DFT results

Crystal, Symmetry, Case, Method, Result
rhombohedral MoCdF6, R-3, using the ZnMoF6 cell parameters, DFT-LDA, density of states within about 0.2 eV of the Fermi level 0.875 states/eV per atom; spin polarisation near the Fermi level 100 %; largest spin moment on one atom 1.580 μB
FeCo3Pd3, Cm, -, r2SCAN meta-GGA, net moment 1.4 μB per atom